Simulation summary

compound; case; theory; remark; result
gaseous TeEtF; name: ethylfluorotellurium; binary-encounter-Bethe (BEB) theory on G0W0 levels//ωB97X-D3(BJ); not checked against measurements; "kiz (Maxwellian, Te = 2 eV) 5.9e-16 m³/s; kiz (Maxwellian, Te = 3 eV) 3.6e-15 m³/s; kiz (Maxwellian, Te = 5 eV) 2e-14 m³/s; kiz (Maxwellian, Te = 10 eV) 9.1e-14 m³/s"
gaseous TiCl3(OiPr); name: trichloro(isopropoxo)titanium; binary-encounter-Bethe (BEB) theory on Hartree-Fock orbitals with an ωB97M-V threshold; not checked against measurements; kiz (Maxwellian, Te = 2 eV) 2.5e-16 m³/s
gaseous ZnCp2; name: bis(cyclopentadienyl)zinc; binary-encounter-Bethe (BEB) theory on G0W0 levels//ωB97X-D3(BJ); not checked against measurements; "kiz (Maxwellian, Te = 2 eV) 1.3e-15 m³/s; kiz (Maxwellian, Te = 3 eV) 8.2e-15 m³/s; kiz (Maxwellian, Te = 5 eV) 4.3e-14 m³/s; kiz (Maxwellian, Te = 10 eV) 2e-13 m³/s"
gaseous Hf(OMe)4(NHMe2); name: (dimethylamine)tetramethoxohafnium; binary-encounter-Bethe (BEB) theory on G0W0 levels//ωB97X-D3(BJ); not checked against measurements; "kiz (Maxwellian, Te = 2 eV) 8.2e-16 m³/s; kiz (Maxwellian, Te = 3 eV) 6.6e-15 m³/s; kiz (Maxwellian, Te = 5 eV) 4.3e-14 m³/s; kiz (Maxwellian, Te = 10 eV) 2.3e-13 m³/s"
gaseous SOF3; name: trifluorooxosulfur; binary-encounter-Bethe (BEB) theory on G0W0 levels//ωB97X-D3(BJ); not checked against measurements; "kiz (Maxwellian, Te = 2 eV) 2.6e-17 m³/s; kiz (Maxwellian, Te = 3 eV) 3.7e-16 m³/s; kiz (Maxwellian, Te = 5 eV) 3.9e-15 m³/s; kiz (Maxwellian, Te = 10 eV) 3.1e-14 m³/s"
gaseous SnH2Cl; name: chlorodihydridotin; binary-encounter-Bethe (BEB) theory on G0W0 levels//ωB97X-D3(BJ); not checked against measurements; "kiz (Maxwellian, Te = 2 eV) 3.4e-16 m³/s; kiz (Maxwellian, Te = 3 eV) 2.6e-15 m³/s; kiz (Maxwellian, Te = 5 eV) 1.5e-14 m³/s; kiz (Maxwellian, Te = 10 eV) 7.3e-14 m³/s"
gaseous MoF5(NCO); name: pentafluoro(isocyanato)molybdenum; binary-encounter-Bethe (BEB) theory on G0W0 levels//ωB97X-D3(BJ); not checked against measurements; "kiz (Maxwellian, Te = 2 eV) 5.4e-17 m³/s; kiz (Maxwellian, Te = 3 eV) 7.9e-16 m³/s; kiz (Maxwellian, Te = 5 eV) 8.3e-15 m³/s; kiz (Maxwellian, Te = 10 eV) 6.3e-14 m³/s"
gaseous SnFI2; name: fluorodiiodotin; binary-encounter-Bethe (BEB) theory on G0W0 levels//ωB97X-D3(BJ); not checked against measurements; "kiz (Maxwellian, Te = 2 eV) 7.1e-16 m³/s; kiz (Maxwellian, Te = 3 eV) 5.3e-15 m³/s; kiz (Maxwellian, Te = 5 eV) 3e-14 m³/s; kiz (Maxwellian, Te = 10 eV) 1.3e-13 m³/s"